Calculated properties

## Fe3Pt2Co5 (space group P4/mmm, #123)
r2SCAN meta-GGA results
remark: doubtful
density of states within about 0.2 eV of the Fermi level: 0.517 states/eV per atom